First-principles data

formula & theory & remark & formation energy (against H2O(g), CH4(g) and H2(g)) [eV] \\
\hline
cyclo[CCCCH(O)CH]* on Ru(10$\bar{1}$5) & rev-vdW-DF2 & this method missed its lab check & 5.67 \\